Calculations on the O atom (of those within 4 Å) whose 1s level changes most at an O vacancy holding one H (charge -1; with two electrons trapped on metals) in amorphous Ga-Zn oxide (Ga:Zn = 2:1) with r²SCAN ΔSCF (remark: not checked against measurements; a learned potential made the glass; without the cell's charged background, about 0.2 eV higher per unit of positive charge; some sites include a lasting rearrangement of the glass; most sites are probably less stable than at charge +1) yield an O 1s ⟨ΔEb⟩ over 6 sites (zero at the mean O binding energy of the film without defects) of -0.40 eV, a minimum ΔEB(O 1s) over 6 sites, referenced to the mean for O in the defect-free film of -1.00 eV and a XPS binding-energy shift of O 1s from the oxygen average in the defect-free film (highest value among 6 sites) of 0.58 eV.
Calculations on an O atom (in C5MoO5; bonded to C; O-C 1.14 Å; one of 2 alike) of the adsorbed product of the step Mo(CO)6 → Mo(CO)5* + CO on hydroxylated monoclinic HfO2 (-111) facet with 2.3 terminal OH and 2.3 μ-OH groups per nm² (at a coverage of 0.76/nm²) with r²SCAN ΔSCF on r²SCAN+rVV10 geometries (remark: not checked against measurements; the product may have lower forms) yield a core-level O 1s binding-energy shift (relative to O bonded to C in gaseous hexacarbonylmolybdenum) of -1.14 eV, an initial-state part of the O 1s shift (relative to O bonded to C in gaseous hexacarbonylmolybdenum) of -0.15 eV and a final-state (screening) part of the O 1s shift (relative to O bonded to C in gaseous hexacarbonylmolybdenum) of -0.99 eV.
With PBEsol ΔSCF on r²SCAN+rVV10 geometries, we obtain for an O atom (bonded to 2 O) of intact adsorbed O3 on Si0.5Ge0.5(100)-(2×1) with the dangling bond of every dimer atom saturated by one H (at a coverage of 0.82/nm²) (remark: not checked against measurements; one random arrangement of the alloy; at best metastable, as a reacted form is lower; a bond of the surface opens; less sure, as electrons probably drifted into a level that the hole pulls down) a core-level O 1s binding-energy shift (relative to O bonded to 2 O in gaseous O3) of -9.12 eV.
Calculations on a defect pair of a Ga interstitial and In at the Ga position in beta-gallium oxide (charge +1, on the Ga site with 6 O at 1.94 to 2.07 Å, atom: O with 3 Ga at 1.86 to 2.04 Å and 1 In at 2.20 Å, 2.0 Å from the defect) with r²SCAN ΔSCF (remark: such values missed their lab check) yield an oxygen 1s core-electron binding energy minus its value at the same site in the defect-free lattice of 0.15 eV, a ΔEB(O 1s) relative to the perfect-crystal O site average of 0.25 eV, an O 1s BE shift due to initial-state effects, relative to the same lattice site in the pristine bulk of 0.36 eV and a final-state contribution to the O 1s core-level shift relative to the same site in the perfect crystal of -0.21 eV.
Calculations on an O atom (bonded to 1 Ti at 1.96 Å and 2 Hf at 2.00 to 2.13 Å; 2.7 Å from the defect's centre; 1.9 Å into the amorphous HfO2 from the electrode's outer plane) at interstitial F (1.8 Å into the amorphous HfO2 from the electrode's outer plane) in a stack of TiN(001)/a-HfO2/a-SiO2/TiN(001) with 1.7 nm⁻² of excess O with r²SCAN ΔSCF (remark: atoms' shifts narrowly missed their lab check; one small model of the interface; includes a wider rearrangement of the stack; the shift's zero is unsure by a few tenths of an eV) yield an O 1s binding energy minus its average over sites 3 to 5.5 Å from the metal in amorphous HfO2 without the defect of -0.92 eV.
Calculations on Ti at the Hf position in HZO in Pc (polar orthorhombic phase, Hf and Zr in alternate (001) planes, charge 0, atom: O with 1 Ti at 1.87 Å, 1 Hf at 2.21 Å and 1 Zr at 2.26 Å, 1.9 Å from the defect) with HSE06 ΔSCF on r²SCAN geometries (remark: such values missed their lab check) yield an oxygen 1s core-electron binding energy minus its value at the same site in the defect-free lattice of 0.06 eV and a ΔEB(O 1s) relative to the perfect-crystal O site average of -0.18 eV.
With r²SCAN ΔSCF on HSE06 geometries, we obtain for an O atom (bonded to 3 Al at 1.78 to 1.85 Å; 2.5 Å from the defect's centre; 0.7 Å into the amorphous Al2O3 from the interface) at interstitial H (charge -1; 0.3 Å into the amorphous SiO2 from the interface) in a stack of non-crystalline Al2O3 layer over a non-crystalline SiO2 underlayer (remark: atoms' shifts narrowly missed their lab check; one small model of the interface; includes a wider rearrangement of the stack; atoms move off their sites) an O 1s binding energy shift with respect to the same atom without the defect of -1.54 eV.
With HSE06 ΔSCF on r²SCAN geometries, we obtain for an O atom (neighbours Ga at 1.79 Å (which has 4 O), Ga at 1.80 Å (3 O); 2.81 Å from the defect) at an O vacancy holding one H (charge -1; as H on metal; the missing O was bonded to 2 In, 1 Ga and 1 Zn; nearest metals Ga at 1.7 Å, Zn at 2.6 Å, In at 2.6 Å, In at 3.0 Å and Zn at 3.4 Å) in low-density non-crystalline InGaZnO4 (mass density 4.75 g/cm³) (remark: not checked against measurements; a learned potential made the glass; it may ionize in a larger cell; metals trap two of the electrons, and in HSE06 such forms are almost never as stable as charge +1; includes a lasting rearrangement of the glass; without the cell's charged background, about 0.2 eV higher per unit of positive charge) a ΔBE(O 1s) relative to the O mean in the defect-free film of -0.63 eV.
Calculations on an O atom (in C6H18N3O3Zr; bonded to 2 O) of the adsorbed product of the step O-Zr(NMe2)3* + O3 → O-Zr(NMe2)2(NMeCH2-OOOH)* (earlier: Zr(NMe2)4 binds at O-H and loses NMe2 as HNMe2) on hydroxylated monoclinic ZrO2(-111), with 4.5 bridging OH per nm² (coverage 0.75 per nm²) with PBEsol ΔSCF on r²SCAN+rVV10 geometries (remark: not checked against measurements; the product may have lower forms; less sure, as electrons probably drifted into a level that the hole pulls down) yield a core-level O 1s binding-energy shift (relative to O bonded to 2 O in gaseous O3) of -7.72 eV.
With r²SCAN ΔSCF on HSE06 geometries, we obtain for an O atom (bonded to 2 Al at 1.78 to 1.81 Å and 1 Zn at 2.20 Å; 4.1 Å from the defect's centre; 0.6 Å into the amorphous Al2O3 from the interface) at an O vacancy with 2 N in place of 2 O beside it (charge +3; spin moment 1 μB; 1.3 Å into the amorphous Al2O3 from the interface) in a stack of non-crystalline Al2O3 layer over a non-crystalline InGaZn4O7 underlayer (remark: atoms' shifts narrowly missed their lab check; one small model of the interface; the mean of any spin-split line; includes a wider rearrangement of the stack; atoms move off their sites; includes this model's interface dipole) a ΔBE(O 1s) vs. the interior mean of defect-free amorphous InGaZn4O7 of 0.97 eV.
Calculations on an interstitial C atom in quartz (silica) in P3221 (charge -2, atom: O with 1 C at 1.45 Å and 1 Si at 1.72 Å, part of the defect) with PBEsol ΔSCF on r²SCAN geometries (remark: such values missed their lab check) yield an O 1s core-level binding energy shift from the defect-free crystal of -3.98 eV.
With r²SCAN ΔSCF on HSE06 geometries, we obtain for an O atom (bonded to 2 Al at 1.73 to 1.83 Å with an angle of 131°; 4.6 Å from the defect's centre; 2.7 Å into the amorphous Al2O3 from the interface) at an As vacancy (charge +3; 1.9 Å into the In0.5Ga0.5As from the interface) in a stack of Al2O3 on cation-terminated In0.5Ga0.5As(001) (remark: atoms' shifts narrowly missed their lab check; one small model of the interface; the alloy is an ordered stand-in; includes a wider rearrangement of the stack; a bond of the stack has broken; not converged with the cell's size) a ΔBE(O 1s) vs. the interior mean of defect-free amorphous Al2O3 of -0.76 eV.
With HSE06 ΔSCF on r²SCAN geometries, we obtain for an O atom (of a hydroxyl; neighbours In at 2.23 Å (which has 6 O), In at 2.32 Å (6 O), In at 2.33 Å (6 O); H at 0.970 Å; 0.97 Å from the defect) at interstitial H (charge +1; as a hydroxyl; nearest metals In at 2.5 Å, In at 2.6 Å, In at 2.7 Å, In at 2.8 Å and In at 3.0 Å) in amorphous In2O3 (remark: a learned potential made the glass; without the cell's charged background, about 0.2 eV higher per unit of positive charge) a ΔBE(O 1s) relative to the O mean in the defect-free film of 1.90 eV.
With PBEsol ΔSCF on r²SCAN geometries, we obtain for a defect pair of Si at the Ga position and O at the As position in gallium arsenide (charge 0, atom: O with 1 Si at 1.62 Å and 1 Ga at 1.97 Å, part of the defect) (remark: such values missed their lab check; one k-point can split like atoms by about 0.3 eV; less sure, as charge may have moved towards the hole) an O 1s core-level binding energy shift relative to substitutional O on the As site in charge state +1 of -0.30 eV.
With LAK ΔSCF on r²SCAN geometries, we obtain for an O atom (neighbours Zn at 1.96 Å (which has 4 O), In at 2.12 Å (4 O), In at 2.19 Å (6 O), In at 2.56 Å (6 O); 2.78 Å from the defect) at an O vacancy holding one H (charge +1; as H on metal; the missing O was bonded to 3 In; nearest metals In at 1.8 Å, In at 2.1 Å, In at 3.5 Å, In at 3.6 Å and In at 3.6 Å) in a-In-Zn-O (cation ratio In:Zn = 2:1) (remark: not checked against measurements; a learned potential made the glass; includes a lasting rearrangement of the glass; without the cell's charged background, about 0.2 eV higher per unit of positive charge) a ΔBE(O 1s) relative to the O mean in the defect-free film of -0.05 eV.
Calculations on the O atom (of those within 4 Å) whose 1s level changes most at an O vacancy holding one H (charge -1; with two electrons trapped on metals) in a-InGaZnO (In:Ga:Zn = 5:1:3) with LAK ΔSCF on r²SCAN geometries (remark: not checked against measurements; a learned potential made the glass; without the cell's charged background, about 0.2 eV higher per unit of positive charge; most sites may ionize in a larger cell; most sites are probably less stable than at charge +1) yield an O 1s ⟨ΔEb⟩ over 6 sites (zero at the mean O binding energy of the film without defects) of -0.83 eV, a minimum ΔEB(O 1s) over 6 sites, referenced to the mean for O in the defect-free film of -1.54 eV and a XPS binding-energy shift of O 1s from the oxygen average in the defect-free film (highest value among 6 sites) of -0.13 eV.